DFT results

Q: What does DFT (r2SCAN) give for orthorhombic SrSbF5 (Pbcm)?
A: The one-dimensional rms displacement of Sr atoms at 0 K is 0.043 Å, the one-dimensional rms displacement of Sb atoms at 0 K is 0.039 Å and the one-dimensional rms displacement of F atoms at 0 K is 0.071 Å.

Task: estimate the r2SCAN+U result for monoclinic MoNbCa2O6 (P2_1/c).
Answer: one-dimensional rms displacement of Ca atoms at 0 K 0.049 Å, one-dimensional rms displacement of Nb atoms at 0 K 0.031 Å, one-dimensional rms displacement of Mo atoms at 0 K 0.030 Å and one-dimensional rms displacement of O atoms at 0 K 0.057 Å

Q: What does r2SCAN+rVV10 give for orthorhombic ZrAg2Fr2Se4 (C222)?
A: The one-dimensional rms displacement of Fr atoms at 0 K is 0.044 Å, the one-dimensional rms displacement of Ag atoms at 0 K is 0.051 Å, the one-dimensional rms displacement of Zr atoms at 0 K is 0.038 Å and the one-dimensional rms displacement of Se atoms at 0 K is 0.047 Å.

Q: What does r2SCAN+U give for Cr2VO5 (I41/amd)?
A: The one-dimensional rms displacement of Cr atoms at 0 K is 0.038 Å, the one-dimensional rms displacement of V atoms at 0 K is 0.035 Å and the one-dimensional rms displacement of O atoms at 0 K is 0.056 Å.

Task: estimate the r2SCAN+U result for monoclinic SnFe3Li2O8 (Cc).
Answer: one-dimensional rms displacement of Li atoms at 0 K 0.080 Å, one-dimensional rms displacement of Fe atoms at 0 K 0.039 Å, one-dimensional rms displacement of Sn atoms at 0 K 0.031 Å and one-dimensional rms displacement of O atoms at 0 K 0.054 Å

Task: estimate the DFT (r2SCAN) result for orthorhombic Ti2Zn3O7 (Cmc2_1).
Answer: one-dimensional rms displacement of Zn atoms at 0 K 0.044 Å, one-dimensional rms displacement of Ti atoms at 0 K 0.041 Å and one-dimensional rms displacement of O atoms at 0 K 0.055 Å

Q: What does r2SCAN+rVV10 give for tetragonal MgCa3Te4 (P4/mmm)?
A: The one-dimensional rms displacement of Ca atoms at 0 K is 0.054 Å, the one-dimensional rms displacement of Mg atoms at 0 K is 0.086 Å and the one-dimensional rms displacement of Te atoms at 0 K is 0.041 Å.

Task: estimate the DFT (r2SCAN) result for rhombohedral MgBiO3 (R3).
Answer: one-dimensional rms displacement of Bi atoms at 0 K 0.029 Å, one-dimensional rms displacement of Mg atoms at 0 K 0.052 Å and one-dimensional rms displacement of O atoms at 0 K 0.058 Å

Q: What does r2SCAN+rVV10 give for orthorhombic TaOF3 (Cmcm)?
A: The one-dimensional rms displacement of Ta atoms at 0 K is 0.029 Å, the one-dimensional rms displacement of O atoms at 0 K is 0.059 Å and the one-dimensional rms displacement of F atoms at 0 K is 0.066 Å.

Q: What does r2SCAN+rVV10 give for orthorhombic BiAuNa2 (Cmcm)?
A: The one-dimensional rms displacement of Na atoms at 0 K is 0.081 Å, the one-dimensional rms displacement of Au atoms at 0 K is 0.044 Å and the one-dimensional rms displacement of Bi atoms at 0 K is 0.038 Å.

Q: What does DFT (r2SCAN) give for GdScSi (I4/mmm)?
A: The one-dimensional rms displacement of Gd atoms at 0 K is 0.035 Å, the one-dimensional rms displacement of Sc atoms at 0 K is 0.049 Å and the one-dimensional rms displacement of Si atoms at 0 K is 0.052 Å.

Task: estimate the DFT (r2SCAN) result for tetragonal AuRbO (I4/mmm).
Answer: one-dimensional rms displacement of Rb atoms at 0 K 0.051 Å, one-dimensional rms displacement of Au atoms at 0 K 0.037 Å and one-dimensional rms displacement of O atoms at 0 K 0.062 Å

Q: What does DFT (r2SCAN) give for rhombohedral LuKO2 (R-3m)?
A: The one-dimensional rms displacement of K atoms at 0 K is 0.055 Å, the one-dimensional rms displacement of Lu atoms at 0 K is 0.029 Å and the one-dimensional rms displacement of O atoms at 0 K is 0.055 Å.

Task: estimate the DFT (r2SCAN) result for zavaritskite (BiOF) (P4/nmm).
Answer: one-dimensional rms displacement of Bi atoms at 0 K 0.032 Å, one-dimensional rms displacement of O atoms at 0 K 0.061 Å and one-dimensional rms displacement of F atoms at 0 K 0.074 Å

Task: estimate the r2SCAN+rVV10 result for rhombohedral YOCl (R-3m).
Answer: one-dimensional rms displacement of Y atoms at 0 K 0.036 Å, one-dimensional rms displacement of O atoms at 0 K 0.054 Å and one-dimensional rms displacement of Cl atoms at 0 K 0.054 Å

Task: estimate the DFT (r2SCAN) result for perovskite-type Rh3NdB.
Answer: one-dimensional rms displacement of Nd atoms at 0 K 0.032 Å, one-dimensional rms displacement of Rh atoms at 0 K 0.036 Å and one-dimensional rms displacement of B atoms at 0 K 0.059 Å

Task: estimate the DFT (r2SCAN) result for tetragonal Eu2BrClF2 (P4mm).
Answer: one-dimensional rms displacement of Eu atoms at 0 K 0.037 Å, one-dimensional rms displacement of Br atoms at 0 K 0.046 Å, one-dimensional rms displacement of Cl atoms at 0 K 0.060 Å and one-dimensional rms displacement of F atoms at 0 K 0.063 Å

Task: estimate the DFT (r2SCAN) result for monoclinic TiGe2O6 (C2/c).
Answer: one-dimensional rms displacement of Ti atoms at 0 K 0.039 Å, one-dimensional rms displacement of Ge atoms at 0 K 0.037 Å and one-dimensional rms displacement of O atoms at 0 K 0.060 Å

Task: estimate the DFT (r2SCAN) result for monoclinic PtCu2Er2Ba3O10 (C2/m).
Answer: one-dimensional rms displacement of Ba atoms at 0 K 0.037 Å, one-dimensional rms displacement of Er atoms at 0 K 0.030 Å, one-dimensional rms displacement of Cu atoms at 0 K 0.039 Å, one-dimensional rms displacement of Pt atoms at 0 K 0.026 Å and one-dimensional rms displacement of O atoms at 0 K 0.057 Å

Q: What does r2SCAN+U+rVV10 give for trigonal VHfBr6 (P-31m)?
A: The one-dimensional rms displacement of Hf atoms at 0 K is 0.038 Å, the one-dimensional rms displacement of V atoms at 0 K is 0.049 Å and the one-dimensional rms displacement of Br atoms at 0 K is 0.051 Å.

Q: What does DFT (r2SCAN) give for orthorhombic KP4N7 (Pnma)?
A: The one-dimensional rms displacement of K atoms at 0 K is 0.062 Å, the one-dimensional rms displacement of P atoms at 0 K is 0.037 Å and the one-dimensional rms displacement of N atoms at 0 K is 0.053 Å.

Task: estimate the DFT (r2SCAN) result for monoclinic MgTeO4 (P2_1/c).
Answer: one-dimensional rms displacement of Mg atoms at 0 K 0.051 Å, one-dimensional rms displacement of Te atoms at 0 K 0.027 Å and one-dimensional rms displacement of O atoms at 0 K 0.053 Å

Task: estimate the r2SCAN+rVV10 result for Cd3ZnSe4 (P-43m).
Answer: one-dimensional rms displacement of Cd atoms at 0 K 0.047 Å, one-dimensional rms displacement of Zn atoms at 0 K 0.051 Å and one-dimensional rms displacement of Se atoms at 0 K 0.045 Å

Q: What does r2SCAN+rVV10 give for tetragonal SnBa4P4 (P4_2/nmc)?
A: The one-dimensional rms displacement of Ba atoms at 0 K is 0.043 Å, the one-dimensional rms displacement of Sn atoms at 0 K is 0.038 Å and the one-dimensional rms displacement of P atoms at 0 K is 0.059 Å.